Calculated properties

DFT-r2SCAN gives an O vacancy in wurtzite ZnO (overall spin moment 0 μB when the defect charge is +2, 1 μB when it is +1) (remark: one charge is never the lowest (negative U); such barriers missed their lab check, and real ones can be far lower) a classical capture barrier from the configuration-coordinate curves (hole capture at charge +1) of 0.00 eV.
rev-vdW-DF2 gives the CH3C(O)O* + O* → CH2C(O)O* + OH* step on the (111) surface of Rh (remark: this method missed its lab check) an activation barrier from the separately adsorbed reactants of 1.79 eV.
LAK on r²SCAN geometries predicts that an O atom (bonded to 1 In, 1 Ga and 1 Zn at 1.83 to 2.12 Å) in amorphous In-Ga-Zn oxide (In:Ga:Zn = 5:1:3) (defect-free, quenched sample 2) (remark: such values missed their lab check; a learned potential made the glass) has a quadrupole coupling C_Q of ¹⁷O of 4.20 MHz.
RPBE ΔSCF on r²SCAN+rVV10 geometries gives a surface Ru atom (bonded to 6 Al and 4 Ru, and to Al of the adsorbate; level with the adsorbate-free surface's top heavy atom) beside reacted AlMeCl2 (split into CH3AlCl (on Ru) and Cl (on Al and Ru)) on bare RuAl (110) substrate (surface coverage 1.00 nm⁻²) (remark: its lab check passed, but had no case like this; other products may be lower) a core-level Ru 3d5/2 binding-energy shift (relative to the substrate's own line) of 0.00 eV.
HISS gives a substitutional fluorine impurity (F_O) in amorphous In-Ga-Zn-O of composition In:Ga:Zn = 3:1:2 (at an O site originally bonded to Zn at 1.94 Å, Ga at 1.95 Å, Zn at 2.06 Å, In at 2.24 Å, Fermi level at the conduction band minimum, against ½F2 and ½O2) (remark: a learned potential made the glass; not checked against measurements; one site in one model; may include the glass's own relaxation; includes a lasting rearrangement of the glass) a formation energy (charge -1) of 2.14 eV.
transition-state theory on r²SCAN+rVV10 predicts that HfCl4 adsorbed on a full inhibitor layer of bis(dimethylamino)dimethylsilane (bound by SiMe2(NMe2)2 → SiC4H12N* + C2H6N*; 1.3 per nm²) on clean W(110) (slab cell with a surface area of 1.48 nm²) (remark: not checked against measurements; it binds more strongly between the inhibitors; rates may be too high at low temperature; with estimated vibrations) has a log10 of the rate constant of molecular desorption in s⁻¹ (150 °C) of 12.5.
HSE06 on r²SCAN geometries gives an In atom (bonded to 6 O at 2.13 to 2.55 Å) in low-density a-InGaZnO4 (ρ = 5.53 g/cm³) (sample 1, generated by quenching, no defect introduced) (remark: such values missed their lab check, which had only other elements; a learned potential made the glass; the sign means little, as η is near 1) a quadrupole coupling C_Q of ¹¹⁵In of 174 MHz.
DFT-r2SCAN gives the C11b MoSi2 (112)[1-10] symmetric tilt GB with Al on Si sites (solute coverage 4.89 atoms/nm²) a shortest Al-Si distance of 2.60 Å, a shortest Al-Mo distance of 2.64 Å, a Bader charge of the Al solute of 1.89 e and an expansion normal to the boundary, relative to the clean one of 0.03 Å.
HSE06 on r²SCAN geometries gives an In atom (neighbours O at 2.03, 2.09, 2.10, 2.15 and 2.24 Å; nearest metal In at 3.21 Å; 5.12 Å from the defect) at an O vacancy (charge +1; the missing O was bonded to 4 In; nearest metals In at 2.0 Å, In at 2.3 Å, In at 2.6 Å, In at 3.4 Å and In at 3.9 Å) in amorphous indium-gallium oxide (3:1 In:Ga) (remark: a learned potential made the glass; it may ionize in a larger cell; this form is never the stable one in HSE06) a net s spin on the atom (in its PAW sphere) of 0.004 electrons, a net p spin on the atom (in its PAW sphere) of 0.002 electrons and a net d spin on the atom (in its PAW sphere) of 0.001 electrons.
PBE0-D3(BJ) predicts that gaseous Ge(NH2)2(NMe2)2 has a shortest Ge-N distance (centre to ligand) of 1.826 Å, a longest Ge-N distance (centre to ligand) of 1.831 Å, an intrinsic atomic orbital charge on the central Ge of 1.34 e and a Bader charge on the central Ge of 2.20 e.
transition-state theory on ωB97M-V//r²SCAN+rVV10 gives the reaction O-H* + Ru(EtCp)(dmpd) → O-Ru(dmpd)* + EtCpH (Ru(EtCp)(dmpd) = (2,4-dimethylpentadienyl)(ethylcyclopentadienyl)ruthenium) on SiOCH, modeled as methylated amorphous SiO2 with 2.8 Si-CH3 and 1.4 OH per nm² (lateral cell area 1.45 nm², under 10 Pa of gas) (remark: r2SCAN+rVV10 missed its lab check on sticking probabilities; one patch of a glass that a learned potential made; the slab may have a lower form; with estimated vibrations) a log10 of the rate constant of the reaction from the adsorbed state in s⁻¹ (250 °C) of -7.4.
a collision-limit estimate on PBE0-D3(BJ) with Lindemann falloff gives the gas-phase reaction cyclo[C(CH2CH3)CH2CH2CH2CH2CH] → cyclo[C(CH2CH3)CH2CH2CH2CHCH] + H (remark: not checked against measurements) a log10 of an upper bound on the rate constant in s⁻¹ (300 °C, in 100 Pa of N2) of -12.9.